First-principles data

According to HSE06, O6 Pb1 Ta2 (space group P4/mmm, no. 123) (+1.5% [001] uniaxial strain) has a calculated energy band gap of 3.2 eV.